Simulation summary

Within r2SCAN+rVV10, wurtzite AlN with Ca on 16.7% of the cation sites and Hf on 16.7% of the cation sites ((0001) film at 0% biaxial strain, one quasi-random Al32Ca8Hf8N48 cell) (remark: this method missed its lab check) is found to have a squared thickness-mode coupling factor k_t² of 10.9 %. Within DFT-PBEsol, Mg and Ta co-doped wurtzite AlN (25% and 12.5% of cation sites, respectively) ((0001) film, biaxial strain ε = -2%, one quasi-random cation arrangement in an Al₃₀Mg₁₂Ta₆N₄₈ cell) (remark: the same calculation in r2SCAN+rVV10 missed its lab check) is found to have a squared thickness-mode coupling factor k_t² of 8.4 %. wurtzite ZnO with Ge on 4.17% of the cation sites and compensating vacancies on 4.17% of the cation sites (stress-free, one quasi-random Zn44Ge2O48 cell) was studied in DFT-r2SCAN (remark: not checked against measurements), where its squared thickness-mode coupling factor k_t² equals 7.9 %. wurtzite AlN with Ca on 16.7% of the cation sites and Zr on 16.7% of the cation sites ((0001) film at -2% biaxial strain, one quasi-random Al32Ca8Zr8N48 cell) was studied in DFT-r2SCAN (remark: the same calculation in r2SCAN+rVV10 missed its lab check), where its squared thickness-mode coupling factor k_t² equals 5.3 %. Within DFT-PBEsol, Mg and Ti co-doped wurtzite GaN (16.7% and 16.7% of cation sites, respectively) ((0001) film, biaxial strain ε = -2%, one quasi-random cation arrangement in a Ga₃₂Mg₈Ti₈N₄₈ cell) (remark: not checked against measurements) is found to have a squared thickness-mode coupling factor k_t² of 1.4 %. wurtzite ZnO with Cd on 25% of the cation sites (stress-free, one quasi-random Zn36Cd12O48 cell) was studied in r2SCAN+rVV10 (remark: not checked against measurements), where its squared thickness-mode coupling factor k_t² equals 10.9 %. yttrium-doped wurtzite AlN (33.3% of cation sites) ((0001) film, biaxial strain ε = +2%, one quasi-random cation arrangement in an Al₃₂Y₁₆N₄₈ cell) was studied in DFT (LDA) (remark: the same calculation in r2SCAN+rVV10 missed its lab check), where its squared thickness-mode coupling factor k_t² equals 20.4 %. the wurtzite polymorph of ZnO with Se substituting for 2.08 of every 100 anions (fully relaxed Zn₄₈O₄₇Se supercell) was studied in DFT-PBEsol (remark: not checked against measurements; the gap is narrow, which makes responses unsure), where its squared thickness-mode coupling factor k_t² equals 6.8 %. Within r2SCAN+rVV10, Ca and Ti co-doped wurtzite AlN (8.33% and 8.33% of cation sites, respectively) ((0001) film, biaxial strain ε = -1%, one quasi-random cation arrangement in an Al₄₀Ca₄Ti₄N₄₈ cell) (remark: this method missed its lab check) is found to have a squared thickness-mode coupling factor k_t² of 6.2 %. beryllium-doped wurtzite Zn₀.₆₇Mg₀.₃₃O (16.7% of cation sites) (σ = 0, single SQS configuration, Zn₂₄Mg₁₆Be₈O₄₈) was studied in DFT (LDA) (remark: not checked against measurements), where its squared thickness-mode coupling factor k_t² equals 11.3 %. wurtzite AlN with Mg on 4.17% of the cation sites and O on 4.17% of the anion sites (σ = 0, single SQS configuration, Al₄₆Mg₂N₄₆O₂) was studied in r2SCAN+rVV10 (remark: this method missed its lab check), where its squared thickness-mode coupling factor k_t² equals 7.5 %. lutetium-doped wurtzite GaN (33.3% of cation sites) ((0001) film, biaxial strain ε = -1%, one quasi-random cation arrangement in a Ga₃₂Lu₁₆N₄₈ cell) was studied in DFT-r2SCAN (remark: not checked against measurements), where its squared thickness-mode coupling factor k_t² equals 6.5 %. wurtzite Zn0.67Mg0.33O with Y on 12.5% of the cation sites and compensating vacancies on 6.25% of the cation sites (stress-free, one quasi-random Zn23Mg16Y6O48 cell) was studied in DFT (LDA) (remark: not checked against measurements), where its squared thickness-mode coupling factor k_t² equals 14.1 %. Within DFT-r2SCAN, Ca and Hf co-doped wurtzite AlN (8.33% and 8.33% of cation sites, respectively) ((0001) film, biaxial strain ε = +2%, one quasi-random cation arrangement in an Al₄₀Ca₄Hf₄N₄₈ cell) (remark: the same calculation in r2SCAN+rVV10 missed its lab check) is found to have a squared thickness-mode coupling factor k_t² of 15.8 %. Within r2SCAN+rVV10, wurtzite Al0.67Sc0.33N with compensating vacancies on 2.08% of the cation sites and compensating vacancies on 2.08% of the N sites (stress-free, one quasi-random Al31Sc16N47 cell) (remark: this method missed its lab check) is found to have a squared thickness-mode coupling factor k_t² of 23.4 %. Within DFT-PBEsol, cadmium-doped wurtzite ZnO (16.7% of cation sites) (σ = 0, single SQS configuration, Zn₄₀Cd₈O₄₈) (remark: not checked against measurements; the gap is narrow, which makes responses unsure) is found to have a squared thickness-mode coupling factor k_t² of 7.8 %. wurtzite GaN with Zn on 16.7% of the cation sites and Ti on 16.7% of the cation sites ((0001) film at -2% biaxial strain, one quasi-random Ga32Zn8Ti8N48 cell) was studied in DFT-r2SCAN (remark: not checked against measurements), where its squared thickness-mode coupling factor k_t² equals 0.7 %. Within DFT-PBEsol, wurtzite AlN with In on 25% of the cation sites, with the dopants filling adjacent basal planes in turn (stress-free, Al36In12N48 cell) (remark: the same calculation in r2SCAN+rVV10 missed its lab check) is found to have a squared thickness-mode coupling factor k_t² of 4.4 %. Zn and Hf co-doped wurtzite AlN (12.5% and 12.5% of cation sites, respectively) (σ = 0, single SQS configuration, Al₃₆Zn₆Hf₆N₄₈) was studied in r2SCAN+rVV10 (remark: this method missed its lab check), where its squared thickness-mode coupling factor k_t² equals 13.3 %. wurtzite GaN with La on 8.33% of the cation sites ((0001) film at +3% biaxial strain, one quasi-random Ga44La4N48 cell) was studied in r2SCAN+rVV10 (remark: not checked against measurements), where its squared thickness-mode coupling factor k_t² equals 4.7 %. Within DFT (LDA), boron-doped wurtzite AlN (16.7% of cation sites) with dopants filling consecutive basal planes in turn (fully relaxed Al₄₀B₈N₄₈ supercell) (remark: the same calculation in r2SCAN+rVV10 missed its lab check) is found to have a squared thickness-mode coupling factor k_t² of 8.2 %. Within DFT (LDA), Li and Y co-doped wurtzite ZnO (4.17% and 4.17% of cation sites, respectively) (σ = 0, single SQS configuration, Zn₄₄Li₂Y₂O₄₈) (remark: not checked against measurements) is found to have a squared thickness-mode coupling factor k_t² of 11.4 %. Within DFT (LDA), Zn and Si co-doped wurtzite AlN (16.7% and 16.7% of cation sites, respectively) ((0001) film, biaxial strain ε = 0%, one quasi-random cation arrangement in an Al₃₂Zn₈Si₈N₄₈ cell) (remark: the same calculation in r2SCAN+rVV10 missed its lab check) is found to have a squared thickness-mode coupling factor k_t² of 4.9 %. wurtzite Al0.67Sc0.33N with Zn on 6.25% of the cation sites and compensating vacancies on 2.08% of the N sites (stress-free, one quasi-random Al29Sc16Zn3N47 cell) was studied in DFT (LDA) (remark: the same calculation in r2SCAN+rVV10 missed its lab check), where its squared thickness-mode coupling factor k_t² equals 26.2 %.